DFT results

We ran r2SCAN on RbCuMo2O8 [P-3, No. 147] (remark: the magnetic order is undecided) and found that its highest magnetic moment on any atom is 1.07 μ_B, its magnetic polarization J is 0.12 T and its energy advantage of parallel spin alignment over the best alternative arrangement is 0.0 meV per magnetic atom. When Mo32O47 [C2, No. 5] is calculated with r2SCAN+U, the highest magnetic moment on any atom is 1.70 μ_B, the magnetic polarization J is 0.00 T and the energy advantage of parallel spin alignment over the best alternative arrangement is -215 meV per magnetic atom. We ran r2SCAN on Ti8Ir4PtAu3Zn2 [Cmmm, No. 65] (remark: the magnetic order is undecided) and found that its highest magnetic moment on any atom is 0.58 μ_B, its magnetic polarization J is 0.04 T and its magnitude of the spin polarization at the Fermi level is 7 %. When Tc3Ge5 [Pnna, No. 52] is calculated with r2SCAN, the highest magnetic moment on any atom is 0.48 μ_B, the magnetic polarization J is 0.09 T, the magnitude of the spin polarization at the Fermi level is 75 % and the energy advantage of parallel spin alignment over the best alternative arrangement is 14 meV per magnetic atom. We ran r2SCAN on FeCoAlSi [F-43m] and found that its highest magnetic moment on any atom is 0.64 μ_B, its magnetic polarization J is 0.00 T, its magnitude of the spin polarization at the Fermi level is 0.00 % and its energy advantage of parallel spin alignment over the best alternative arrangement is -19 meV per magnetic atom. We ran r2SCAN on Mn2As [Pnma, No. 62] (remark: the magnetic order is undecided) and found that its highest magnetic moment on any atom is 4.02 μ_B, its magnetic polarization J is 0.24 T, its magnitude of the spin polarization at the Fermi level is 44 % and its energy advantage of parallel spin alignment over the best alternative arrangement is -141 meV per magnetic atom. Experiment gives Mn2As (Cu2Sb (C38) type, P4/nmm) an ordered moment of 3.5 μB (for Mn, 298 K, B site, neutron diffraction). We ran r2SCAN on V7Mn6Fe2 [P2/m, No. 10] (remark: the magnetic order is undecided) and found that its highest magnetic moment on any atom is 3.26 μ_B, its magnetic polarization J is 0.51 T and its magnitude of the spin polarization at the Fermi level is 3 %. When Ba2GaV2O9 [P21/m, No. 11] is calculated with r2SCAN+U, the highest magnetic moment on any atom is 0.75 μ_B, the magnetic polarization J is 0.00 T and the energy advantage of parallel spin alignment over the best alternative arrangement is -3 meV per magnetic atom.